At the r²SCAN level, MnFe3Ga2 (C2/c) shows a ΔH_f of -0.09 eV atom⁻¹.
According to r²SCAN, Sr2Pd4InAs3 (P-4m2) has a ΔH_f of -0.80 eV atom⁻¹.